## calcium sulphate in F-43m, no. 216, uniaxial strain ε = +0.5% along [001]
GGA-PBE results
E(ε) − E(0): 0.022 meV atom⁻¹
tension-positive uniaxial stress: 0.052 GPa

## La2YLuO6 in P3m1, -1.5% biaxial strain in the (0001) plane
GGA-PBEsol results
E(ε) − E(0): 5.850 meV atom⁻¹
⟨σ_∥⟩ (tension positive): -4.277 GPa

## BiSbI6, sheet, -2% uniaxial strain along a shortest lattice vector
PET-OMat-S (machine-learned potential) results
E(ε) − E(0): 0.826 meV atom⁻¹
in-plane uniaxial stress (+ tensile, − compressive): -0.206 N/m

## Janus SnSSe in P3m1, +1.2% uniaxial strain along [11-20]
PET-MAD-S 1.6+D3(BJ) (machine-learned potential) results
E(ε) − E(0): 1.069 meV atom⁻¹
tension-positive uniaxial stress: 1.139 GPa

## AlN3Sc2 in I4/mmm, no. 139, -1.2% (110) biaxial strain
GGA-PBE results
E(ε) − E(0): 4.359 meV atom⁻¹
⟨σ_∥⟩ (tension positive): -5.417 GPa

## dilithium metasilicate in Cmc2_1, no. 36, -2.4% (100) biaxial strain
PET-OMat-S (machine-learned potential) results
E(ε) − E(0): 5.665 meV atom⁻¹
⟨σ_∥⟩ (tension positive): -3.785 GPa

## Au2P3 in C2/m, no. 12, uniaxial strain ε = +1.6% along [010]
PET-MAD-S 1.6 (machine-learned potential) results
E(ε) − E(0): 1.653 meV atom⁻¹
tension-positive uniaxial stress: 1.719 GPa

## AsPSi2, 2D sheet, +1% in-plane biaxial strain
GGA-PBE results
E(ε) − E(0): 1.851 meV atom⁻¹
average in-plane stress σ_2D (+ tensile, − compressive): 0.963 N/m

## wurtzite ZnO in P63mc, -1.5% biaxial strain in the (11-20) plane
GGA-PBE results
E(ε) − E(0): 3.220 meV atom⁻¹
⟨σ_∥⟩ (tension positive): -2.599 GPa

## Co2PdPtSi4 in Pm, no. 6, -3% strain along the [010] axis, no transverse cell relaxation
GGA-PBEsol results
remark: doubtful: it includes the strain energy of another functional's geometry
E(ε) − E(0): -5.517 meV atom⁻¹

## Fe2Co3Ni3 in P4mm, -3% biaxial strain in the (001) plane
MACE-MPA-0 (machine-learned potential) results
E(ε) − E(0): 15.91 meV atom⁻¹
⟨σ_∥⟩ (tension positive): -8.511 GPa

## mercury(I) bromide in I4/mmm, no. 139, uniaxial strain ε = -0.8% along [100]
MACE-MPA-0+D3(BJ) (machine-learned potential) results
E(ε) − E(0): 0.047 meV atom⁻¹
tension-positive uniaxial stress: -0.060 GPa

## Al2NP in R3m, no. 160, +2% (0001) biaxial strain
DFT-LDA results
E(ε) − E(0): 6.743 meV atom⁻¹
⟨σ_∥⟩ (tension positive): 4.112 GPa

## double perovskite Ba2LiO6Os, under biaxial strain of +1.5% in the (111) plane, other dimensions fixed
PET-OMat-S (machine-learned potential) results
E(ε) − E(0): 3.539 meV atom⁻¹
⟨σ_∥⟩ (tension positive): 2.698 GPa

## Pt4S3Se3Te2 in Pm, -1.6% uniaxial strain along [010]
PET-OMat-S (machine-learned potential) results
remark: doubtful: it relaxed to a cell whose proportions differ from the given one's by over 8%
E(ε) − E(0): 1.674 meV atom⁻¹
tension-positive uniaxial stress: -1.493 GPa

## BN in F-43m, +3% biaxial strain in the (111) plane, other dimensions held
GGA-PBE results
E(ε) − E(0): 31.85 meV atom⁻¹
⟨σ_∥⟩ (tension positive): 27.04 GPa